compound  system  method  remark  reacting N-Si distance at the transition state [Å]
amorphous SiO2 with 4.1 OH per 100 Å² of surface  reaction [C2H2N3]* + MoCl5 → Cl* + [C2H2N3]MoCl4 at a full inhibitor layer of 1,2,4-triazole (bound by triazole + OH* → C2H2N3* + H2O; 3.4 per nm²), less one molecule per cell,, 1.45 nm² cell  r2SCAN+rVV10  an unconfirmed saddle; one patch of a glass that a learned potential made; the slab has a lower form  2.65